[rev-vdW-DF2] CH3CH(CH3)OH adsorbed on Mo(110) precovered with 10.7 O per nm², 1.12 nm² cell (remark: the layer has a lower arrangement that the search missed): minimum adsorbate–surface O–Mo distance = 2.32 angstrom, d(C–C) in the adsorbate = 1.51 angstrom, C-O bond length of the adsorbed species = 1.51 angstrom